crystal	symmetry	case	theory	result
Sc3N	R-3c	-0.5% biaxial strain in the (10-10) plane	r²SCAN	computed band gap 0.00 eV
Ag7In	Fmmm	-	HSE06	computed band gap 0.00 eV
Nb3GaN	Cmcm	+1.6% biaxial strain in the (001) plane	HSE06	volume 14.6 Å³ per atom
Sc5PdAl4	P4/mmm	-	GGA-PBEsol	density 3.942 g/cm³; mean distance to the nearest neighbour 2.877 Å; lattice constant a 3.355 Å; lattice constant c 16.43 Å; mean distance from the Al site to its first shell of neighbours 3.017 Å
Zr2Ir3CuSi4	P-4m2	+3% biaxial strain in the (001) plane	r²SCAN	strain normal to the (001) plane -4.253 %
BaAg2GeSSe3	P1	-	GGA-PBEsol	formation energy -0.72 eV per atom
GeSiC	P-3m1	-2.4% biaxial strain in the (0001) plane	r2SCAN+rVV10	strain normal to the (0001) plane 0.326 %
AgFeSnSe4	Imma	+1% biaxial strain in the (001) plane	GGA-PBEsol	longest distance from Ag to its first shell of neighbours 2.604 Å; strain normal to the (001) plane -1.231 %
ZnPb3Se2Te2	Cmmm	-	r²SCAN	formation energy -0.48 eV per atom
Ge2Si5C5Sn2	R3m	-	MACE-MPA-0 (machine-learned potential)	elastic constant C44 50.38 GPa; Poisson's ratio (Hill average) 0.297; Vickers hardness (empirical estimate) 7.908 GPa; longitudinal speed of sound in a polycrystal 6.263 km/s; transverse speed of sound in a polycrystal 3.364 km/s; elastic Debye temperature 454.0 K
Na2TeF6	P-31m	P-31m order with 33% unlike pairs	PET-MAD-S 1.6+D3(BJ) (machine-learned potential)	formation energy -2.20 eV per atom
NbCu2CoAl2	Pmma	-1% uniaxial strain along [010]	GGA-PBEsol	computed band gap 0.00 eV
MoAgCl6	R-3	+1% uniaxial strain along [1-100]	HSE06	magnetic moment 0.12 μB per atom
Hf2Se	P63/mmc	-	HSE06	elastic constant C33 272.6 GPa; elastic constant C44 103.4 GPa; Poisson's ratio (Hill average) 0.251; longitudinal speed of sound in a polycrystal 4.425 km/s; transverse speed of sound in a polycrystal 2.553 km/s; elastic Debye temperature 306.5 K
C12Cl8N4S2	C2/m	at 1 GPa	HSE06+D3	computed band gap 1.03 eV
AgCu8	P-31m	+0.5% uniaxial strain along [1-100]	EAM (force field)	volume 12.5 Å³ per atom